First-principles data

Within r2SCAN meta-GGA, Mg2Pd4AuBi (R-3m) is found to have a formation energy from the elements of -0.5 eV per atom.
Within r2SCAN meta-GGA, Sc3MgAu4 (R-3m) is found to have a L* of 72, a color coordinate a* of 12, a CIE b* of 10 and a CIELAB chroma of 16.
LiLaIn2Cl6 (C2/m) was studied in r2SCAN with spin–orbit coupling, where its magnitude of the valence-band spin splitting equals 0.00 meV, its valence-band spin-splitting coefficient α equals 0.00 eV Å, its spin-orbit-induced spin splitting in the conduction band equals 0.00 meV and its spin-splitting coefficient αCB equals 0.00 eV Å.
Within r2SCAN meta-GGA, Dy₃Cu₄Ge₄ (Immm) is found to have a formation energy from the elements of -0.7 eV per atom.
Within r2SCAN+U, CaCo₂O₂(PO₄)₂ (Fddd) is found to have a formation energy from the elements of -2.0 eV per atom.
Within r2SCAN meta-GGA, K₃LiP₂O₇ (C222₁) is found to have an energy separation between the two highest valence bands of 0.00 eV.
Within r2SCAN+rVV10, FrAuBr₃ (I4/mmm) is found to have a DOS effective mass md* of the conduction band of 1.5 m0, an effective density of states at the conduction band edge at 300 K of 4.6e+19 cm⁻³, an energy distance from the lowest conduction band to the next of 2.52 eV, an effective mass (holes) of 0.19 m0, a density of states effective mass of holes of 0.79 m0 and an effective density of states at the valence band edge at 300 K of 1.8e+19 cm⁻³.
Within r2SCAN meta-GGA, Sr2InF7 (P21/c) is found to have a ratio of bulk to shear moduli (K/G) of 2.05, a compressional wave velocity of 4.93 km s⁻¹, a shear-wave speed cs of 2.68 km s⁻¹, a mean acoustic wave velocity of 2.99 km s⁻¹, a characteristic Debye temperature Θ of 370 K and a minimal lattice thermal conductivity (k_min) of 0.99 W/mK.
AgCoIrO₆ (P3̄1c) was studied in r2SCAN+U, where its absolute local spin moment on Ir including SOC equals 0.38 μ_B.
Cr₂ReO₆ (P4₂/mnm) was studied in r2SCAN+U shifted to the HSE06 gap, where its n⊥c (λ = 589 nm) equals 2.97 and its n (E ∥ c, λ = 589 nm) equals 3.19.
Sc₂Ga₃Al (P6₃/mmc) was studied in r2SCAN meta-GGA, where its 3p-projected electron count per Al site in the occupied bands equals 2.2 and its occupied Al 3p band centre relative to EF equals -3.87 eV.
Within r2SCAN meta-GGA, Ti₄Ta₄Mo₃ (C2/m) is found to have a DOS at the Fermi level (SOC included) of 0.97 per eV per atom.
Fr8Br3Cl5 (R-3m) was studied in r2SCAN+rVV10, where its mean Bader effective charge QB of Fr equals 0.86 e, its mean Bader effective charge QB of Br equals -0.84 e and its mean Bader effective charge QB of Cl equals -0.87 e.
Within r2SCAN meta-GGA, 119Sn Mössbauer spectroscopy of Ba₂Pd₄Zn₃Sn (P4̄m2) is found to have a Sn isomer shift δ (vs. CaSnO₃ or SnO₂) of 1.97 mm/s, a nuclear quadrupole splitting of Sn of 0.75 mm/s, a principal component of the electric field gradient at the tin site of -9.02 ×10²¹ V/m² and a Sn quadrupolar asymmetry parameter ηQ of 0.00.
Na₂TlMnO₄ (P2/m) was studied in r2SCAN+U, where its mean Mn spin moment together with the spin it induces in its surroundings equals 4 μ_B.
Within r2SCAN+U, Y₂NiPdO₆ (P2₁/c) is found to have a TN of 18 K, a mean-field transition temperature TMF of 25 K, an asymptotic Curie temperature of -17 K, a spin-wave bandwidth of 7.0 meV, a maximum spin-wave velocity of 4.3 km s⁻¹ and a velocity of the slowest spin waves of 1.9 km s⁻¹.
Y₂MnF₈ (C2/m) was studied in r2SCAN+U, where its distance between the nearest yttrium and fluorine atoms equals 2.21 Å and its distance between the nearest manganese and fluorine atoms equals 2.22 Å.
K3EuSb2O6 (P-3m1) was studied in HSE06 hybrid DFT, where its calculated VBM–CBM gap equals 2.7 eV.
Within r2SCAN meta-GGA, BiBO₃ (R3m) is found to have an electron effective mass of 0.54 m0.
Within r2SCAN meta-GGA, SrMg₃Cu (P2₁/m) is found to have a width of the energy range where the principal components of Re ε differ in sign of 0.00 eV and an average interband dielectric loss factor ε″ over the 800–2500 nm band of 46.
Mg₇In (P6̄m2) was studied in r2SCAN meta-GGA, where its shortest Mg–Mg distance equals 3.15 Å and its distance between the nearest magnesium and indium atoms equals 3.16 Å.
Ba12Au5In (Immm) was studied in r2SCAN meta-GGA, where its mean Bader effective charge QB of Ba equals 0.88 e, its mean Bader effective charge QB of Au equals -1.58 e and its mean Bader effective charge QB of In equals -2.12 e.
Within r2SCAN meta-GGA, MgHfPt₂ (P4/mmm) is found to have an average Bader volume of Mg of 5.6 Å3, an average Bader volume of Hf of 12.1 Å3 and an average Bader volume of Pt of 25.8 Å3.
Within r2SCAN meta-GGA, Ni7Pt4 (P-1) is found to have a distance between the nearest nickel and platinum atoms of 2.53 Å and a shortest Ni–Ni distance of 2.54 Å.